At the HSE06 level, Sn replacing P (Sn_P) in zinc-blende indium phosphide (F-43m, #216) shows a shortest Sn–In bond length, q = +1 of 2.68 Å, a Sn displacement from the ideal lattice site, charge state +1 of 0.08 Å, a shortest Sn–In bond length, q = 0 of 2.68 Å, a Sn displacement from the ideal lattice site, charge state 0 of 0.03 Å, a shortest Sn–In bond length, q = -1 of 2.65 Å and a Sn displacement from the ideal lattice site, charge state -1 of 0.04 Å.